Simulation summary

At the PBEsol+D3(BJ) level, SrSeO₃ (P2₁/m) shows a calculated Eg (direct) of 3.793 eV.
At the r2SCAN-L level, an Al atom occupying a Ge lattice site in LaRh₆Ge₃As (P6̄m2) (1-in-9 replacement) shows a density of electronic states g(E) within roughly 0.4 eV on either side of the Fermi level of 0.406 states/eV per atom.
At the DFT (r2SCAN) level, FrCoF3 (P63/mmc) shows an a of 6.369 angstrom and a lattice parameter c of 5.348 angstrom.
According to DFT (PBEsol), Ag₅Al₃ (R3m) has a density of electronic states g(E) within roughly 0.2 eV on either side of the Fermi level of 0.275 states/eV per atom.
At the MS0 level, a (010)-oriented surface of AuAg₄Al (Cmmm) (18.8 Å slab) shows a density of electronic states g(E) within roughly 0.2 eV on either side of the Fermi level of 0.311 states/eV per atom.
At the r2SCAN+SOC level, TaNb₄Mn₅ (P4/mmm) shows a density of electronic states g(E) within roughly 0.2 eV on either side of the Fermi level of 0.263 states/eV per atom.
At the rMS-RPBEl level, a neutral Ni-on-Pd antisite in Sr6PdNi (P-31c) (32-atom cell, from the pure elements) (remark: doubtful: it includes the strain energy of another functional's geometry) shows an E_form of 1.40 eV.
According to DFT (r2SCAN), TaTiCoRu5 (Pm) has a density of electronic states g(E) within roughly 0.4 eV on either side of the Fermi level of 1.092 states/eV per atom and an energy of mixing ΔE_mix (reference states: TaTiCo₆ and TaTiRu₆, both in space group Pmm2) of 38.62 meV/atom.
According to PET-OMat-S (machine-learned potential), Au₃Sn₂Ge₂ (C2/m) has a lowest zone-center optical phonon frequency (negative if imaginary) of 28.32 1/cm.
At the hybrid DFT (HSE06) level, a neutral Te vacancy (site 1 of 6) in Zn₇SeTe₆ (R3m) (42-atom cell, μi = μi(pure element)) (remark: doubtful: it includes the strain energy of another functional's geometry) shows an E_form of 3.23 eV.
According to hybrid DFT (HSE06), a Cu atom occupying a Fe lattice site in Fe₂B (I4/mcm) (1-in-16 replacement) (remark: doubtful) has a substitutional energy of 0.97 eV.
At the hybrid DFT (HSE06) level, Rh₃PtAl₄ (P4/mmm) shows a density of electronic states g(E) within roughly 0.2 eV on either side of the Fermi level of 0.228 states/eV per atom.
At the MACE-MPA-0 (machine-learned potential) level, CuCoCl₃I (P1) shows a Voigt–Reuss–Hill shear modulus of 3.97 GPa, a Hill-averaged Young's modulus of 9.68 GPa, a Poisson's ratio (Hill) of 0.219, a vL (polycrystal) of 1.889 km s⁻¹, a transverse wave speed cT in a polycrystalline solid of 1.133 km s⁻¹ and a ΘD (elastic) of 117.8 K.
At the DFT (r2SCAN) level, a vanadium atom occupying a Zr lattice site in ZrGe₂N₄ (Cc) (1-in-4 replacement) shows a total spin moment ms of the cell of 1 μB and a max. atomic spin moment ms of 0.785 μB.
According to DFT (PBEsol), the (100) surface of CuIn2AsSe2 (I-4m2) (4.2 Å film) has a calculated Eg (direct) of 0.536 eV.
According to hybrid DFT (HSE06), Sb substituting for Te (5-fold site) in FeCr2Te4 (C2/m) (1 in 16) has a density of electronic states g(E) within roughly 0.4 eV on either side of the Fermi level of 0.178 states/eV per atom, a spin polarization near the Fermi level of 50.78 %, a total spin moment ms of the cell of 33.6 μB and a max. atomic spin moment ms of 3.442 μB.